formula & symmetry & theory & refractive index at 589 nm with excitons \\
\hline
3R β-CuCNS & R3m & G0W0+BSE & 2.305 \\